Computed values

Crystal	Space group	Case	Functional	Remark	Result
Mo self-diffusion along the coincidence interface of Mo(110) with bcc Ta(110)	-	CSL-type match of 9:8 surface cells, in-plane rotation 19.5°, Ta strain 1.1% and 1.1%	r2SCAN	this method missed its lab check; an idealized interface; metastable, as the host can rebuild around the defect; the defect probably lies lower away from the interface; an atom of the conductor has entered the other material	formation energy of the Mo self-interstitial 8.09 eV
HCl adsorbed on hydroxylated monoclinic ZrO₂(1̄11), with 2.3 terminal OH, 2.3 bridging OH and 2.3 H₂O per nm²	-	intact molecule, surface coverage 0.75 nm^-2	r2SCAN+rVV10	at best metastable, as a reacted form is lower in r2SCAN+rVV10	shortest hydrogen bond (Cl-H···O, from the adsorbate's H to the acceptor) 1.61 Å; largest change in Cl-H bond length on adsorption 0.067 Å
crystalline Si₃Ge (P-4m2) with 7.5×10²⁰ cm⁻³ of Al impurities at 6.25% Ge-site occupancy	-	ordered alloy, periodic dopants in charge state q = 0, undoped lattice parameters from r2SCAN, w/o SOC	r2SCAN	not checked against measurements	energy of the conduction valley at 0.33 of the way from Γ to Z relative to the band edge (undoped host) 0.189 eV; change on doping in the energy of the conduction valley at 0.33 of the way from Γ to Z relative to the band edge -0.024 eV
mitrofanovite Pt3Te4	R-3m	r2SCAN structure	PBEsol + Boltzmann transport with a constant mean free path	the same calculation in r2SCAN missed its lab check; without dispersion, so weakly bound layers or chains may lie too far apart; so anisotropic that a polycrystal's value can lie far from the mean	apparent carrier density from the size of the mean Hall coefficient at 295 K 1.85 ×10²² cm⁻³; Hall mobility at 295 K per nm of mean free path 1.62 cm²/(V s)
SiO₂	P3₁21	α-quartz type, under purely uniaxial tensile stress along [21̄1̄0]	r2SCAN	-	volume change (at 15% tensile strain) 8.5 %; volume change (at 17.5% tensile strain) 9.4 %; volume change (at 20% tensile strain) 10.2 %; volume change (at 22.5% tensile strain) 11.1 %; volume change (at 25% tensile strain) 12.0 %; volume change (at 27.5% tensile strain) 12.7 %
cubic AlP	-	Al-site Ga, uncharged	HSE06	-	distance from Ga to P (the 4 nearest P) 2.37 Å; stretching force constant between Ga and P (the 4 nearest P) 6.0 eV/Å²
gaseous AuMe(py)	-	py: pyridine	PBE0-D3(BJ)	-	Au-C distance (centre to ligand) 2.013 Å; Au-N distance (centre to ligand) 2.114 Å; intrinsic atomic orbital charge on the central Au 0.24 e; Bader charge on the central Au 0.08 e
bare Mo(110) surface	-	reaction Hf(NMe2)4 → Hf(NMe2)3* + NMe2* (dissociative adsorption), 1.12 nm² supercell	r2SCAN+rVV10	the saddle covers only a later part of the step	Bader charge of the reacting Mo atom at the transition state 0.31 e; Bader charge of the reacting Hf atom at the transition state 2.02 e; Bader charge of the reacting N atom at the transition state -1.19 e
magnesium at a Σ5 coincidence-site-lattice symmetric tilt boundary in fcc Cu, (210) plane and [001] tilt axis	-	occupying Cu lattice sites, 3.5 solutes per nm²	LAK + Landauer transport	the same calculation in r2SCAN missed its lab check on pure metals' clean boundaries; may not be converged	specific resistance added to the clean boundary's 0.038 fΩ m²; specific resistance 0.183 fΩ m²; mean electron reflection probability 17.4 %; Landauer conductance per area 0.9536 ×10¹⁵ S/m²
bare Ru(0001) surface	-	reaction MoCl3* → MoCl2* + Cl* (further dissociation; following MoCl5 → MoCl4* + Cl* and then MoCl4* → MoCl3* + Cl*; the grafted Mo is bonded to four Ru of the surface), 1.01 nm² supercell	RPBE//r2SCAN+rVV10	not checked against measurements; other bonds change too	activation barrier (from the start of the path) 0.03 eV; reverse barrier 0.85 eV
Al	Fm-3m	free-standing 1.03 nm diameter [100] nanowire, 21 atoms per repeat, 300 K, current along the wire	r2SCAN	not checked against measurements	ballistic conductance (Fermi level shifted by -0.2 eV) 17.2 G₀; ballistic conductance (Fermi level shifted by -0.1 eV) 16.0 G₀; ballistic conductance (Fermi level shifted by +0.1 eV) 13.4 G₀; ballistic conductance (Fermi level shifted by +0.2 eV) 12.7 G₀
OSiO(ads) → SiO(ads) + O(ads) on Si-terminated RhSi(011) (MnP type, axes b < a < c)	-	-	optB88-vdW//rev-vdW-DF2	the same calculation in rev-vdW-DF2 missed its lab check	activation barrier from the adsorbed reactant 1.20 eV
gas-phase dissociation GaMe(vinyl) → GaMe + C2H3	-	-	CCSD(T)//ωB97X-D3(BJ)	not checked against measurements	bond dissociation energy at 0 K 1.73 eV
theta-TaN	P6̄m2	r2SCAN-optimized geometry	LAK	its Fermi surface is small, so slight doping could change this greatly	ballistic conductance per area (across the (0001) plane) 0.0180 ×10¹⁵ S/m²; ballistic conductance per area (across the (10-10) plane) 0.0288 ×10¹⁵ S/m²; ballistic conductance per area (across the (11-20) plane) 0.0287 ×10¹⁵ S/m²; ballistic conductance per area (across the (10-11) plane) 0.0248 ×10¹⁵ S/m²
the gas-phase dissociative ionization e⁻ + Si(nPr)Cl → SiCl + nPr⁺ (rearranged) + 2 e⁻	-	-	ωB97M-V//ωB97X-D3(BJ)	not checked against measurements	thermochemical threshold energy at 0 K 10.11 eV
F⁻ + SiH⁺ ion-pair channel of gas-phase SiHF under electron impact	-	-	B2GP-PLYP-D3(BJ)//ωB97X-D3(BJ)	not checked against measurements	thermochemical threshold energy at 0 K 10.61 eV
wurtzite AlN with a nitrogen vacancy at a 180° domain wall on the (101̄0) plane	-	inversion domain boundary of zigzag IDB* type, charge state +3, wall area per defect 185 Å², wall advancing as a flat plane	HSE06 on r2SCAN+rVV10 geometries	not checked against measurements; the path didn't fully converge; uncorrected for its images' field, which can attract the wall	barrier for the wall to step through the defect (easier direction) 4.143 eV; barrier for the wall to step through the defect (harder direction) 5.173 eV; highest overall climb for the wall to pass the defect (easier direction) 6.458 eV; highest overall climb for the wall to pass the defect (harder direction) 6.463 eV
Zr2Si	I4/mcm	Zr-Si divacancy	r2SCAN + transition-state theory with r2SCAN vibrations	this method missed its lab check on diffusion in compounds; its lowest form is 2 × Si vacancy plus Si on Zr's site; uses lower magnetic states in which it wasn't relaxed	log10 of the defect's own diffusion coefficient in cm²/s at 300 °C (along c) -10.7
the reaction CHCHCHC(CH)CHC* → CCHCHC(CH)CHC* + H* on Rh(111)	-	-	rev-vdW-DF2	not checked against measurements	reaction energy (each species adsorbed separately) -0.14 eV
gas-phase reaction HfCpCl3 + cyclo[OSiH2OSiH2OSiH2] → Hf(OSiH2OSiH2OSiH2(cyclo[CHCHCHCHCH]))Cl3	-	second reactant: a molecular model of a siloxane ring of three Si; surface modeled: silica	transition-state theory with Eckart tunneling on r2SCAN-D4//ωB97X-D3(BJ)	not checked against measurements	log10 of the rate constant in cm³ molecule⁻¹ s⁻¹ (100 °C, high-pressure limit) -40.7; log10 of the rate constant in cm³ molecule⁻¹ s⁻¹ (200 °C, high-pressure limit) -35.5; log10 of the rate constant in cm³ molecule⁻¹ s⁻¹ (300 °C, high-pressure limit) -32.1; log10 of the rate constant in cm³ molecule⁻¹ s⁻¹ (400 °C, high-pressure limit) -29.6
amorphous oxide of In and Zn in the atomic ratio 1:5	-	Zn atom (bonded to 5 O; 3.76 Å from the defect) at an O vacancy (charge +2; the missing O was bonded to 4 Zn; nearest metals Zn at 1.9 Å, Zn at 2.0 Å, Zn at 2.1 Å, Zn at 2.5 Å and Zn at 2.9 Å)	HSE06 on r2SCAN geometries	such values missed their lab check; a learned potential made the glass	quadrupole coupling C_Q of ⁶⁷Zn 13.4 MHz
polar o-phase (Pca21) HfO₂ (111) film with 5 layers of metal ions and vacuum on both sides	-	c-axis polarization, 3 H₂O added to each side of the slab, in-plane cell area 45 Å²	PBEsol on r2SCAN+rVV10 geometries	not checked against measurements	energy of the crystal that it was cut from relative to the bulk monoclinic (P21/c) phase 60.0 meV per cation
amorphous InGaZnO₄	-	In atom (bonded to 7 O; 3.76 Å from the defect) at an O vacancy (charge 0; the missing O was bonded to 1 In, 1 Ga and 2 Zn; nearest metals Ga at 1.5 Å, Zn at 1.7 Å, In at 2.3 Å, Zn at 2.6 Å and Zn at 3.3 Å)	r2SCAN	not checked against measurements; a learned potential made the glass; with the core hole its sign may differ	initial-state In 1s binding-energy shift (relative to its element's mean in the defect-free film) 0.02 eV; initial-state In 1s binding-energy shift (relative to the same atom without the defect) 0.01 eV
isolated neutral Cd–I diatomic system	-	zero of energy at infinitely separated atoms, lowest electronic state obtained	scalar-relativistic LDA	not checked against measurements	interaction energy (0.8 Å apart) 713.6 eV; interaction energy (0.9 Å apart) 455.2 eV; interaction energy (1 Å apart) 288.2 eV; interaction energy (1.1 Å apart) 182.9 eV; interaction energy (1.2 Å apart) 117.1 eV; interaction energy (1.3 Å apart) 75.88 eV
gas-phase reaction Zr(OMe)4(NH3) → Zr(OMe)4 + NH3	-	-	a collision-limit estimate on PBE0-D3(BJ)	not checked against measurements	log10 of an upper bound on the high-pressure rate constant in s⁻¹ (200 °C) 10.7; log10 of an upper bound on the high-pressure rate constant in s⁻¹ (300 °C) 11.6; log10 of an upper bound on the high-pressure rate constant in s⁻¹ (400 °C) 12.3
polar tetragonal (P4mm) KNbO₃(001) slab between the (001) faces of two short-circuited gold electrodes	-	17 cation planes thick, ending in NbO2, fcc Au strained to fit the film, abrupt single-domain model	HSE06 band edges on the r2SCAN+rVV10 line-up	this method missed its lab check; sensitive to the k-mesh; carriers spilled into the film in r2SCAN+rVV10, so barriers and fields reflect a pinned band edge, not the interface	electron barrier (interface that the polarization points away from) -0.07 eV; electron barrier (interface that the polarization points toward) -0.11 eV; hole barrier (interface that the polarization points away from) 2.97 eV; hole barrier (interface that the polarization points toward) 3.01 eV
reaction NiSi(s) + SiH4(g) → NiSi2(s) + 2 H2(g)	-	-	RPBE//rev-vdW-DF2	not checked against measurements	electronic reaction energy -0.02 eV; reaction free energy with each gas at 1 bar (200 °C) -0.54 eV; reaction free energy with each gas at 1 bar (300 °C) -0.64 eV; reaction free energy with each gas at 1 bar (400 °C) -0.74 eV
In on Ga's site in free-standing monolayer GaSe	-	-	rev-vdW-DF2	-	most stable charge with Fermi level in mid gap 0.00 e
the reaction Ti(NH2)Br2* → Ti(HBr)(NH)Br* on N/Ti-terminated TiN(100)	-	-	harmonic transition-state theory on rev-vdW-DF2	this method missed its lab check on barriers; probably too high; only an estimate, as no saddle converged	log10 of the forward rate constant in s⁻¹ (200 °C) -14.6; log10 of the forward rate constant in s⁻¹ (300 °C) -9.4; log10 of the forward rate constant in s⁻¹ (400 °C) -5.8; log10 of the backward rate constant in s⁻¹ (300 °C) 9.6
amorphous In-Ga-Zn oxide (In:Ga:Zn = 1:3:6)	-	Ga atom (bonded to 4 O; 3.76 Å from the defect) at an O vacancy holding one H (charge -1; as H on metal; the missing O was bonded to 2 Ga and 1 Zn; nearest metals Ga at 1.8 Å, Zn at 2.0 Å, Ga at 2.4 Å, Zn at 2.5 Å and Zn at 3.1 Å)	LAK on r2SCAN geometries	such values missed their lab check; a learned potential made the glass; it may ionize in a larger cell; metals trap two of the electrons, and in HSE06 such forms are almost never as stable as charge +1	quadrupole coupling C_Q of ⁷¹Ga -29.8 MHz
GaN	-	Ga self-interstitial, charge +2, spin 1/2, about C3v symmetry, nucleus: N with 4 Ga at 1.93 to 1.95 Å, 5.85 Å from the atom with the most spin, mean of 3 alike	r2SCAN on HSE06 geometries	-	net spin on the atom (in its Voronoi cell) 0.009 electrons
F diffusion along the Σ3 (112)[1-10] symmetric tilt grain boundary in bcc W	-	-	r2SCAN	this method missed its lab check	segregation energy from its most stable site in bulk W (negative if bound) -1.15 eV